Simulation summary

When tetragonal TiTaRu₂ (P4/mmm) is calculated with PBE (remark: without LO-TO splitting), the highest zone-center phonon is 265 cm⁻¹.
When orthorhombic Nb₂Se₅ (Pbam) is calculated with MACE-MPA-0 (machine-learned potential) (remark: without LO-TO splitting), the highest zone-center phonon is 235 cm⁻¹.